First-principles data

layer of atomic H on the W(110) surface, 15.8 × 10¹⁴ H atoms/cm² by rev-vdW-DF2 (remark: this method missed its lab check on pure metals) → mean adsorption energy per H atom (H taken from gaseous ½ H2, negative if exothermic) -0.64 eV
layer of atomic H on the Ru(0001) surface, 15.7 × 10¹⁴ H atoms/cm² by r²SCAN+rVV10 on rescaled rev-vdW-DF2 geometries (remark: the same calculation in rev-vdW-DF2 missed its lab check on pure metals) → mean adsorption energy per H atom (H taken from gaseous ½ H2, negative if exothermic) -0.64 eV
layer of atomic H on the Si-terminated C54-TiSi2(111) surface, axes a < b < c, 10.3 H atoms/nm² by rev-vdW-DF2 (remark: this method missed its lab check on pure metals; the clean surface is partly reconstructed; the layer reconstructs the surface, and other reconstructions may be lower) → mean adsorption energy per H atom (H taken from gaseous ½ H2, negative if exothermic) -0.18 eV
a layer of atomic H on the Si-terminated IrSi(011) surface, axes b < a < c, 10.2 H atoms/nm² by r²SCAN+rVV10 on rescaled rev-vdW-DF2 geometries (remark: the same calculation in rev-vdW-DF2 missed its lab check on pure metals) → mean adsorption energy per H atom (H taken from gaseous ½ H2, negative if exothermic) -0.62 eV
layer of atomic H on the stepped Mo(321) surface, 14.4 × 10¹⁴ H atoms/cm² by rev-vdW-DF2 (remark: this method missed its lab check on pure metals) → mean adsorption energy per H atom (H taken from gaseous ½ H2, negative if exothermic) -0.65 eV
layer of atomic H on the Al/Ir-terminated IrAl(110) surface, 9.8 × 10¹⁴ H atoms/cm² by r²SCAN+rVV10 on rescaled rev-vdW-DF2 geometries (remark: the same calculation in rev-vdW-DF2 missed its lab check on pure metals) → mean adsorption energy per H atom (H taken from gaseous ½ H2, negative if exothermic) -0.70 eV
a layer of atomic H on the Cu(111) surface, 15.8 H atoms/nm² by rev-vdW-DF2 (remark: this method missed its lab check on pure metals) → mean adsorption energy per H atom (H taken from gaseous ½ H2, negative if exothermic) -0.13 eV
layer of atomic H on the Si-terminated CoSi2(111) surface, 10.1 × 10¹⁴ H atoms/cm² by RPBE on rescaled rev-vdW-DF2 geometries (remark: the same calculation in rev-vdW-DF2 missed its lab check on pure metals; the thin clean slab is slightly more stable with its upper planes slid) → mean adsorption energy per H atom (H taken from gaseous ½ H2, negative if exothermic) -0.17 eV
layer of atomic H on the Rh(111) surface, 14.2 × 10¹⁴ H atoms/cm² by BEEF-vdW on rescaled rev-vdW-DF2 geometries (remark: the same calculation in rev-vdW-DF2 missed its lab check on pure metals) → mean adsorption energy per H atom (H taken from gaseous ½ H2, negative if exothermic) -0.28 eV
layer of atomic H on the Si-terminated NiSi2(111) surface, 9.8 × 10¹⁴ H atoms/cm² by RPBE on rescaled rev-vdW-DF2 geometries (remark: the same calculation in rev-vdW-DF2 missed its lab check on pure metals) → mean adsorption energy per H atom (H taken from gaseous ½ H2, negative if exothermic) -0.10 eV
layer of atomic H on the Ru/Si-terminated CsCl-type RuSi(110) surface, 9.6 × 10¹⁴ H atoms/cm² by RPBE on rescaled rev-vdW-DF2 geometries (remark: the same calculation in rev-vdW-DF2 missed its lab check on pure metals) → mean adsorption energy per H atom (H taken from gaseous ½ H2, negative if exothermic) -0.04 eV
layer of atomic H on the Pt(111) surface, 14.8 × 10¹⁴ H atoms/cm² by RPBE on rescaled rev-vdW-DF2 geometries (remark: the same calculation in rev-vdW-DF2 missed its lab check on pure metals) → mean adsorption energy per H atom (H taken from gaseous ½ H2, negative if exothermic) -0.27 eV